DFT results

[the study of a defect (r2SCAN, against HSE06's band edges)] Cu2Se2SiTe2Zn in C2, no. 5, Bi_Si: defect formation energy E_f (EF at midgap, most favorable chemical potentials) = 1.25 eV
[r2SCAN meta-GGA] C3Ta2V in C2/m, no. 12: incompressibility = 296 GPa
[r2SCAN meta-GGA] As2BaPd in Cmcm, no. 63: G-modulus = 26 GPa, Young's modulus = 69 GPa
[r2SCAN meta-GGA] hcp Hf in P63/mmc, (20-23) surface: work function Φ = 3.73 eV; vs measured: Hf (P63/mmc): work function 3.9 eV (commercially pure, 0.2-3% Zr)